First-principles data

DFT-r2SCAN run on InS (I4/mcm), +1.5% uniaxial strain along [110] finished: E(ε) − E(0) = 0.500 meV per atom, uniaxial stress (+ tensile, − compressive) = 0.433 GPa
DFT-r2SCAN run on MgO (magnesium oxide), -0.8% [111] uniaxial strain finished: E(ε) − E(0) = 0.780 meV per atom, uniaxial stress (+ tensile, − compressive) = -2.931 GPa
SevenNet-0 (machine-learned potential) run on quartz-type germania, +1.5% [11̄00] uniaxial strain finished: E(ε) − E(0) = 0.468 meV per atom, uniaxial stress (+ tensile, − compressive) = 0.695 GPa
MACE-MPA-0 (machine-learned potential) run on Sn₅SeTe₄ (R3̄m), (0001) biaxial strain, ε = +1% finished: E(ε) − E(0) = 0.994 meV per atom, average in-plane stress (σxx + σyy)/2 (tensile > 0) = 0.504 GPa
MACE-MPA-0 (machine-learned potential) run on Mg4SSeTe2 (P-42m), -1% biaxial strain in the (001) plane finished: E(ε) − E(0) = 0.879 meV per atom, average in-plane stress (σxx + σyy)/2 (tensile > 0) = -0.482 GPa
GFN1-xTB (tight binding) run on SnGe₇ (P3m1), (0001) biaxial strain, ε = +1.5% finished: E(ε) − E(0) = 3.781 meV per atom, average in-plane stress (σxx + σyy)/2 (tensile > 0) = 1.625 GPa
MACE-MPA-0+D3(BJ) (machine-learned potential) run on ScCu₂InO₄ (P3̄m1), +2% [11̄00] uniaxial strain finished: E(ε) − E(0) = 2.407 meV per atom, uniaxial stress (+ tensile, − compressive) = 2.853 GPa
MACE-MPA-0 (machine-learned potential) run on LuF₃ (lutetium fluoride) (P3̄c1), +3.6% [0001] uniaxial strain finished: E(ε) − E(0) = 7.203 meV per atom, uniaxial stress (+ tensile, − compressive) = 5.295 GPa
PET-OMAD-S (machine-learned potential) run on GaAl₃AsSb₃ (Cm), under biaxial strain of +2% in the (100) plane, other dimensions fixed finished: E(ε) − E(0) = 8.525 meV per atom, average in-plane stress (σxx + σyy)/2 (tensile > 0) = 2.393 GPa
SevenNet-0 (machine-learned potential) run on Ni₃TeO₆ (nickel orthotellurate) (R3), (0001) biaxial strain, ε = +1% finished: E(ε) − E(0) = 1.640 meV per atom, average in-plane stress (σxx + σyy)/2 (tensile > 0) = 2.439 GPa
MACE-MPA-0 (machine-learned potential) run on Pt2PdNiSi4 (Pm), -2.4% biaxial strain in the (100) plane finished: E(ε) − E(0) = 14.62 meV per atom, average in-plane stress (σxx + σyy)/2 (tensile > 0) = -6.921 GPa
DFT-PBEsol run on Ge3N4 (I-43d), +1.2% uniaxial strain along [110] finished: E(ε) − E(0) = 1.338 meV per atom, uniaxial stress (+ tensile, − compressive) = 3.247 GPa
GFN1-xTB (tight binding) run on Ga2InP2As (Imm2), -1.6% uniaxial strain along [100] finished: E(ε) − E(0) = 1.767 meV per atom, uniaxial stress (+ tensile, − compressive) = -1.501 GPa
DFT-PBEsol run on Ba₂NbSnO₆ (P4/mmm), (001) biaxial strain, ε = -0.75% finished: E(ε) − E(0) = 1.885 meV per atom
PET-OMat-S (machine-learned potential) run on GeSi3O8 (P2/m), -0.8% uniaxial strain along [100] finished: E(ε) − E(0) = 0.486 meV per atom, uniaxial stress (+ tensile, − compressive) = -2.333 GPa
SevenNet-l3i5 (machine-learned potential) run on MgCdTe₂ (P4̄m2), +2.4% uniaxial deformation along [001], cell otherwise fixed finished: E(ε) − E(0) = 2.636 meV per atom, uniaxial stress (+ tensile, − compressive) = 0.977 GPa
PET-OMat-S (machine-learned potential) run on Ge₃Si₃N₈ (Imm2), -4.5% [100] uniaxial strain finished: E(ε) − E(0) = 31.88 meV per atom, uniaxial stress (+ tensile, − compressive) = -25.21 GPa
EAM (force field) run on PdAu₃ (C2/m), (100) biaxial strain, ε = +0.8% finished: E(ε) − E(0) = 1.325 meV per atom, average in-plane stress (σxx + σyy)/2 (tensile > 0) = 1.595 GPa
PET-OMat-S (machine-learned potential) run on Ba₂SrCaTi₄O₁₂ (I4/mmm), under biaxial strain of +2% in the (110) plane, other dimensions fixed finished: E(ε) − E(0) = 11.23 meV per atom, average in-plane stress (σxx + σyy)/2 (tensile > 0) = 6.811 GPa
DFT-r2SCAN run on Ba₂ZrTiO₆ (Pmm2), +1.5% [001] uniaxial strain finished: E(ε) − E(0) = 1.551 meV per atom, uniaxial stress (+ tensile, − compressive) = 2.529 GPa
rigid-ion Morse (force field) run on BaSrZrTiO₆ (Pmm2), -0.8% [001] uniaxial strain (remark: doubtful) finished: E(ε) − E(0) = 0.720 meV per atom, uniaxial stress (+ tensile, − compressive) = -2.134 GPa
DFT-r2SCAN run on chalcopyrite copper indium diselenide, +2.4% [110] uniaxial strain finished: E(ε) − E(0) = 2.673 meV per atom, uniaxial stress (+ tensile, − compressive) = 1.506 GPa
rigid-ion Morse (force field) run on tetragonal BTO, (110) biaxial strain, ε = -0.8% (remark: doubtful) finished: E(ε) − E(0) = 1.779 meV per atom, average in-plane stress (σxx + σyy)/2 (tensile > 0) = -2.838 GPa
MACE-MPA-0 (machine-learned potential) run on cobalt pentlandite (Co₉S₈), (001) biaxial strain, ε = +2.25% finished: E(ε) − E(0) = 9.546 meV per atom, average in-plane stress (σxx + σyy)/2 (tensile > 0) = 4.748 GPa